Calculated properties

formula, symmetry, system, functional, heat of solution of V [eV], heat of solution of V at saturation [eV], change of volume by one atom of V [Å³]
Ru3 Si1, No. 123, dilute V dopant, DFT (r2SCAN), -1.29, -0.04, -0.5
Hf2Ti2N3, C2/m, dilute V solute, DFT (r2SCAN), 0.33, 0.60, -1.9
Hf4InN, P2/m, dilute V solute, DFT (r2SCAN), 0.42, 0.42, -3.9
Hf2 N2 Sc1, No. 71, dilute V dopant, DFT (r2SCAN), 0.78, 0.88, -4.9
Hf5 Si4, No. 92, dilute V dopant, DFT (r2SCAN), -0.47, 0.17, -8.8
C2 Nb1 Ti1, No. 166, dilute V dopant, DFT (r2SCAN), -0.76, 0.46, -4.3
B3 Co10 Fe1, No. 225, dilute V dopant, DFT (r2SCAN), -1.25, 0.05, -1.5
Cr1 W8, No. 139, dilute V dopant, DFT (r2SCAN), -1.00, -0.56, 1.3
N4 Y1 Zr5, No. 12, dilute V dopant, DFT (r2SCAN), 1.10, 1.10, -6.5
Ir2 Si1, No. 62, dilute V dopant, DFT (r2SCAN), -1.55, 0.66, 1.1
C3 Ta1 Ti2, No. 62, dilute V dopant, DFT (r2SCAN), -0.85, 0.36, -4.5
Co2 N1, No. 58, dilute V dopant, DFT (r2SCAN), -1.87, 0.84, 3.1
Fe5 Ir4, No. 139, dilute V dopant, DFT (r2SCAN), -0.90, 0.49, 1.2
C2 Si1 Ta4, No. 63, dilute V dopant, DFT (r2SCAN), -0.94, 0.24, -4.2
N3 Ti4 Zn1, No. 194, dilute V dopant, DFT (r2SCAN), -0.16, 0.18, -3.2
FeB-type TiSi, Pnma, dilute V solute, DFT (r2SCAN), -0.70, 0.50, -3.6
N1 W2, No. 194, dilute V dopant, DFT (r2SCAN), -1.01, 0.73, -2.3